Simulation summary

Task: estimate the ωB97M-V//ωB97X-D3(BJ) result for the reactant complex of the gas-phase protolysis Ti(N(CH3)2)2Cl2 + HCOOH → Ti(N(CH3)2)2(HCOO)Cl + HCl (singlet) (remark: not checked against measurements).
Answer: enthalpy at 298 K relative to the separated reactants -40.7 kJ/mol

Task: estimate the PBE0-D3(BJ)//ωB97X-D3(BJ) result for the reactant complex of the gas-phase protolysis BCl3 + CH3SH → BCl2SCH3 + HCl (singlet) (remark: not checked against measurements).
Answer: enthalpy at 298 K relative to the separated reactants -42.8 kJ/mol

Q: What does PW6B95-D3(BJ)//ωB97X-D3(BJ) give for an intermediate in the gas-phase ligand-exchange reaction WH(O)₂Cl + BH₃ → WH₂(O)₂ + BH₂Cl (singlet, with both the old and the new bonds) (remark: not checked against measurements)?
A: The enthalpy at 298 K relative to the separated reactants is -82.4 kJ/mol.

Task: estimate the r2SCAN-D4//ωB97X-D3(BJ) result for the pre-reactive complex for gas-phase ligand exchange between GaH(C₂H₅)₂ and BH₃ to form GaH₂(C₂H₅) and BH₂CH₂CH₃ (singlet) (remark: not checked against measurements).
Answer: enthalpy at 298 K relative to the separated reactants -164.9 kJ/mol

Q: What does PBE0-D3(BJ)//ωB97X-D3(BJ) give for the product complex of the gas-phase ligand exchange GaHF2 + SiH4 → GaH2F + SiH3F (singlet) (remark: not checked against measurements)?
A: The enthalpy at 298 K relative to the separated reactants is -68.4 kJ/mol.

Q: What does PW6B95-D3(BJ)//ωB97X-D3(BJ) give for an intermediate complex in the gas-phase oxidative addition reaction of RhCl₃ with GeH₄ yielding RhH(GeH₃)Cl₃ (singlet, with both the old and the new bonds) (remark: not checked against measurements; a ground state's spin is unsure)?
A: The enthalpy at 298 K relative to the separated reactants is -52.7 kJ/mol.

Q: What does ωB97M-V//ωB97X-D3(BJ) give for the pre-reactive complex for gas-phase ligand exchange between SiH₃N(CH₃)₂ and BBr₃ to form SiH₂BrN(CH₃)₂ and BHBr₂ (singlet) (remark: not checked against measurements)?
A: The enthalpy at 298 K relative to the separated reactants is -116.9 kJ/mol.

Q: What does ωB97M-V//ωB97X-D3(BJ) give for the product complex of the gas-phase silylation Sc(N(CH₃)₂)3 + SiH₄ → Sc(N(CH₃)₂)2(SiH₃) + HN(CH₃)₂ (singlet) (remark: not checked against measurements)?
A: The enthalpy at 298 K relative to the separated reactants is -40.6 kJ/mol.